DFT results

crystal & space group & method & remark & result \\
\hline
K4Na2SbBi & P-6m2 & revTPSS & - & volume 39.5 Å³/atom \\
Cu2CdGeTe4 & No. 5 & PBEsol0 & doubtful & calculated band gap 1.00 eV \\